Compound; Symmetry; System; Functional; Remark; Surface energy [J/m2]
TaNb2VN4; P3m1; (11-20) surface, 5.8 Å film; DFT-PBEsol; -; 3.14
Cs4HgP2; R-3m; (11-20) surface, 6.1 Å film; vdW-DF3-opt2; doubtful: it includes the strain energy of another functional's geometry; 0.22